At the r2SCAN, of the electrons alone level, RbNaCuI3 in Cmcm, #63 shows a birefringence Δn of 0.077 and a refractive index of 1.907.
At the DFT-PBE level, LiRhSeS in P3m1 shows an atomic volume of 17.2 Å3/atom.
According to an optimally tuned hybrid with spin-orbit coupling, CaIn2N2 in P63/mmc, #194 has a theoretical bandgap energy of 1.21 eV.
According to r2SCAN, from the optical spectrum, Cd3Si8C8 in P3m1 (wavelength: 633, thickness: 10) has a plasma frequency of the Drude term of 2.92 eV.
At the r2SCAN, of the electrons alone, at long wavelengths level, HgPtSeS in P21, #4 shows a birefringence Δn of 0.344 and a refractive index of 3.342.
According to DFT-r2SCAN, Y3Re in Pnma has a formation energy of 0.06 eV per atom.
According to PBE, from the Fermi surface, Zr3Mo3As2P in P-62m, #189 has a ⟨ωp⟩ of 2.30 eV.
At the Boltzmann equation in r2SCAN level, SrCd4O5 in I4/m shows a r2SCAN BTE coherent share of κ_lat at room temperature of 10 %, a Tr(κL)/3 at room temperature from DFT (r2SCAN) and the Boltzmann transport equation of 4.69 W/m·K, a lattice thermal conductivity anisotropy κ_max/κ_min at room temperature (r2SCAN) of 1.2, a lowest directional κL at room temperature (r2SCAN) of 4.21 W/m·K and a mode-averaged phonon linewidth normalized by frequency at room temperature with the r2SCAN meta-GGA of 6.2 %.
According to isotropic Eliashberg theory in r2SCAN, boron monohydride in Fmmm, #69 has a r2SCAN superconducting transition temperature from isotropic Eliashberg theory of 0.0 K.
According to DFT-HSE06, K3MoH9 in P63/mmc has a theoretical smallest direct gap of 5.41 eV.
At the DFT-r2SCAN level, LaTiSi3 in P63/mmc, #194 shows an electrical resistivity of a square nanowire 8 nm wide at room temperature (r2SCAN) of 60.4 μΩ cm.
According to DFT-r2SCAN, MgBe2F6 in C2, #5 has a clamped-ion dielectric permittivity ε(∞) of 1.73, a lowest zone-centre optical mode frequency of 62 cm^-1 and a maximum zone-center phonon frequency with LO-TO splitting of 987 cm^-1.
At the PBEsol, of the electrons alone, at long wavelengths level, actinium oxybromide in P4/nmm, #129 shows a refractive index of 2.136 and a birefringence Δn of 0.029.
According to DFT-r2SCAN, SrHg2O2 in C2/m, #12 has a r2SCAN-calculated ε_inf of 5.41.
At the DFT-r2SCAN level, ThPtAl in P-62m shows an electron group velocity at the Fermi surface of 4.39 10⁵ m/s.
At the r2SCAN+rVV10 level, barium squarate in I4/mcm, #140 shows a crystallographic density Dx of 3.35 g/cm³, a formation energy ΔEcp relative to the most competing phases of 327 meV atom⁻¹ and a cohesive energy of 6.23 eV per atom.
At the DFT-PBEsol level, sodium thiophosphate in I-43m, #217 shows a crystallographic density Dx of 2.28 g/cm³. Experimentally, Na3PS4 (I-43m) has a density of 2.2 g/cm³ (cubic, approximate value).
At the DFT-r2SCAN level, AlSiCN in R3m shows an atomic volume of 10.4 Å3/atom.
At the DFT-r2SCAN level, monoclinic Cu2SiS3 shows an atomic volume of 17.4 Å3/atom.
At the DFT-r2SCAN level, Sr4CdZnP4 in Pmm2, #25 shows a formation energy of -1.07 eV per atom.
According to DFT-PBEsol, TeO2 in P21/c has a net magnetic moment μ of 0.00 Bohr magnetons per atom.
According to PBEsol, Reuss's bound at 300 K, BaBi2 in P21/m, #11 has a Reuss-averaged bulk modulus at room temperature (PBEsol) of 28.1 GPa.
According to r2SCAN+rVV10, K2AgAuI4 in Fmm2, #42 has a formation energy of -0.89 eV per atom.
According to optB86b-vdW, In2SeS in R3m, #160 has a net magnetic moment μ of 0.00 Bohr magnetons per atom.
According to DFT-HSE06, SrTi(BO3)2 in R-3, #148 has a theoretical smallest direct gap of 5.01 eV, a crystallographic density Dx of 3.73 g/cm³ and a formation energy ΔEcp relative to the most competing phases of 6 meV atom⁻¹.
At the PBEsol, at 300 K with vibrations level, LiYbGa4 in P-6m2, #187 shows a vibrationally corrected PBEsol equilibrium volume at room temperature of 18.17 Å3/atom.
According to r2SCAN+rVV10, InSn2I5 in I4/mcm, #140 has a formation energy of -0.51 eV per atom.
At the r2SCAN+rVV10 level, marcasite-type osmium diantimonide shows a hole effective mass in the heaviest direction of 0.80 m₀, an energy separation to the next band at the valence band maximum of 0.00 eV, a smallest vertical gap to the next band up among states near the conduction band edge of 0.58 eV, a minimum energy spacing between the highest and second-highest valence bands near the band edge of 0.00 eV and a max(⟨me*⟩, ⟨mh*⟩) of 0.66 m₀.
According to DFT-r2SCAN, TiB12 in Fm-3m, #225 has a net magnetic moment μ of 0.00 Bohr magnetons per atom.
At the r2SCAN+rVV10 level, Pb2GeSe3 in P-3m1, #164 shows an atomic volume of 26.5 Å3/atom.
According to DFT-r2SCAN, beryllium arsenide in Pmma, #51 has an atomic volume of 14.9 Å3/atom.
At the DFT-r2SCAN level, LaAcF6 in Pm-3, #200 shows a formation energy of -4.43 eV per atom.